1. monoclinic W2Se3S (Cm), 2D slab, 1 layer: vdW-DF (remark: doubtful: it includes the strain energy of another functional's geometry) formation energy -0.43 eV per atom
2. SrPbHfTiO6 (I-4): DFT (PBEsol) formation energy -2.96 eV per atom
3. skippenite (Bi2Se2Te), 2D slab, 1 layer: r²SCAN+D4 (remark: doubtful: it includes the strain energy of another functional's geometry) formation energy -0.31 eV per atom
4. monoclinic Ge2SnN4 (Pm): MS2 (remark: doubtful: it includes the strain energy of another functional's geometry) formation energy 0.08 eV per atom